## SnCSi6 in P-42m, +0.75% [001] uniaxial strain
SevenNet-l3i5 (machine-learned potential) results
volume per atom: 19.1 A^3/atom